First-principles data

According to DFT (r2SCAN), a CeNi2Si2(100) slab (I4/mmm) (6.0 Å thin film) has a density of states within about 0.2 eV of the Fermi energy of 0.732 states/eV per atom, a spin polarisation of the electronic states near the Fermi level of 10.81 % and a largest on-site spin moment of 0.977 μB. At the hybrid DFT (HSE06) level, a Rh3CuGa4(100) slab (I4/mmm) (8.0 Å thin film) shows a density of states within about 0.2 eV of the Fermi energy of 0.244 states/eV per atom. According to mBEEF, a Ti3Cu2Ga(110) slab (P4/mmm) (7.9 Å thin film) has a density of states within about 0.2 eV of the Fermi energy of 1.215 states/eV per atom. According to DFT-PBEsol, Sn2AsTe (R-3m) has a density of states within about 0.2 eV of the Fermi energy of 0.578 states/eV per atom, an average vF of 7.230 10⁵ m/s, a G_VRH of 14.31 GPa, a Young's modulus (Voigt–Reuss–Hill average) of 39.71 GPa, a second-order elastic constant C11 of 76.39 GPa and a second-order elastic constant C12 of 46.68 GPa. According to r2SCAN+D3(BJ), a Pd7Al3(110) slab (C2/m) (7.7 Å thin film) has a density of states within about 0.2 eV of the Fermi energy of 0.320 states/eV per atom. According to mBEEF, a CrPdAs(010) slab (Pnma) (3.8 Å thin film) has a density of states within about 0.2 eV of the Fermi energy of 0.538 states/eV per atom, a spin polarisation of the electronic states near the Fermi level of 9.81 % and a largest on-site spin moment of 3.830 μB. At the DFT (LDA) level, a free-standing 2D crystal of FeTaTe3 (P21/m) (2L) shows a density of states within about 0.2 eV of the Fermi energy of 0.454 states/eV per atom and a largest on-site spin moment of 1.908 μB. At the hybrid DFT (HSE06) level, Pt5In (C2/m) shows a density of states within about 0.2 eV of the Fermi energy of 0.689 states/eV per atom. At the r2SCAN+D3(BJ)-ATM level, AuCuZn2 (Pmmn) shows a density of states within about 0.2 eV of the Fermi energy of 0.261 states/eV per atom. At the hybrid DFT (HSE06) level, an Y3Sb2Te(10-10) slab (P-3m1) (11.2 Å thin film) shows a density of states within about 0.2 eV of the Fermi energy of 0.490 states/eV per atom. According to DFT (LDA), a ScZr4In(010) slab (Cmmm) (21.2 Å thin film) has a density of states within about 0.2 eV of the Fermi energy of 1.410 states/eV per atom. According to DFT-PBEsol, a FeCo4Ni(11-20) slab (P3m1) (4.9 Å thin film) has a density of states within about 0.2 eV of the Fermi energy of 1.233 states/eV per atom, a spin polarisation of the electronic states near the Fermi level of -70.19 % and a largest on-site spin moment of 2.901 μB.